Simulation summary

Calculations on a single adatom of Co at a step of type A (square microfacet) on Zr(0001) with DFT (PBEsol) (remark: the same calculation in r2SCAN+rVV10 missed its lab check on barriers; relaxed in another spin state, of nearly the same energy; functionals disagree on its spin) yield an energy barrier for an adatom at the upper step edge to hop down to the lower terrace of 0.315 eV and a ΔE_ES for the hopping mechanism, E_TS(descent) − E_TS(terrace) of -0.145 eV.